At the r2SCAN level, PrMn2Ge2 (space group No. 139) shows a cell volume per atom of 19.2 A^3/atom.
According to r2SCAN, Fe5Ni7 (space group No. 123) has a mean E_vac for a set of vacancies of 1.74 eV.